DFT results

PBEsol gives In2Pt2CdMg (No. 115) ((001) in-plane biaxial strain of -2%) an atomic volume of 21 Å^3/atom.
rVV10 predicts that 1T-SiTe2 (P-3m1) (-2% uniaxial strain along [11-20]) has a density of states N(E) averaged over approximately E_F ± 0.2 eV of 0.517 states/eV per atom, an average electron speed at the Fermi level of 5.090 10⁵ m/s, an elastic strain energy of 1.634 meV per atom and a longitudinal stress in uniaxial tension (+) or compression (−) of -0.992 GPa.
r2SCAN gives Ga6Sc2HfLa3 (No. 65) an E_f of -0.6 eV per atom.
r2SCAN gives V2ZnCa3O8 (No. 166) a density of 3.942 g/cm3, a mean nearest-neighbor separation of 1.940 angstrom, a length of lattice vector a of 6.309 angstrom, a c-axis lattice parameter of 15.23 angstrom, a Ca–neighbour distance averaged over the 6 closest atoms of 2.306 angstrom and a Zn–neighbour distance averaged over the 6 closest atoms of 2.222 angstrom.
Experiment gives Ta2Ge (phase not stated) a resistivity of 330 μΩ cm (298 K). PBEsol gives Ta2Ge (I4/mmm) a bulk resistivity at room temperature of 20 μΩ cm.
HSE06 gives Hg2Ge2P3As (No. 5) a calculated energy gap of 0.6 eV.
PET-MAD-S 1.6 (machine-learned potential) predicts that GaAgCsFrCl6 (No. 216) has a G_VRH of 16.17 GPa, an E_Hill of 41.57 GPa, an elastic constant C11 of 52.17 GPa, an elastic constant C12 of 22.39 GPa, an elastic constant C44 of 17.08 GPa and a Voigt-Reuss-Hill Poisson ratio ν_VRH of 0.286.
PET-OMat-S (machine-learned potential) predicts that BaAgZn6 (P4/mmm) has an elastic constant C11 of 72.90 GPa, an elastic constant C12 of 19.26 GPa, an elastic constant C13 of 38.26 GPa, an elastic constant C33 of 60.01 GPa and an elastic constant C44 of 0.22 GPa.
PBEsol+SOC predicts that AuAgIr2Y4C2 (No. 139) has a density of states N(E) averaged over approximately E_F ± 0.2 eV of 0.311 states/eV per atom.
PBEsol predicts that CoRh3 (No. 221) has an atomic volume of 13 Å^3/atom.
EAM (force field) gives Ag5Pt (Pmmm) an atomic volume of 16 Å^3/atom.
PBEsol predicts that AlGa2InO6 (No. 148) ((0001) in-plane biaxial strain of +0.75%) has an elastic strain energy of 1.745 meV per atom and a mean biaxial stress (tension positive) of 3.498 GPa.
vdW-DF-cx predicts that Cd2CaSb2 (No. 164) (pressurized to 2 GPa) has a calculated minimum direct energy gap of 0.430 eV.
AM05 predicts that ScNaFr2Br2Cl4 (No. 139) has an E_f of -1.9 eV per atom.
PET-OMAD-S (machine-learned potential) gives BeCa2N2 (No. 139) a highest Γ-point phonon frequency of the simulation cell of 1215 cm⁻¹.
LDA (VWN) gives AlInSc2N4 (No. 99) (remark: doubtful: the gap is so narrow that the bands may be crossed or inverted) a calculated energy gap of 0.1 eV.
r2SCAN+rVV10 gives AuCaSrSb (No. 216) (+1.5% strain along the [100] axis, no transverse cell relaxation) a calculated minimum direct energy gap of 0.770 eV.
PET-OMat-S (machine-learned potential) predicts that In2AuPd (No. 123) has a G_VRH of 9.38 GPa, an E_Hill of 27.23 GPa, an elastic constant C11 of 112.8 GPa, an elastic constant C12 of 83.81 GPa, an elastic constant C13 of 87.96 GPa and an elastic constant C33 of 110.2 GPa.
PET-OMat-S (machine-learned potential) predicts that PbSn2S3 (Immm) has an atomic volume of 26 Å^3/atom.
r2SCAN gives GaAlY2O6 (No. 14) an E_f of -3.3 eV per atom.
Measurements on unstrained AgGaSe2 (I-42d) find a band gap of 1.83 eV. mTASK predicts that AgGaSe2 (P42/m) (on the lattice of AuGaSe2) has a calculated energy gap of 3.3 eV.
PBEsol predicts that CoFeMn2As8 (No. 12) has a bulk modulus K of 141 GPa.
MS1 gives FrInTe2 (P63/mmc) (remark: doubtful: it includes the strain energy of another functional's geometry) an E_f of -0.6 eV per atom.
PBEsol predicts that Al2In2PSb2As (No. 5) has a lowest optical-branch frequency at the BZ center (negative for an imaginary mode) of 55.66 cm⁻¹.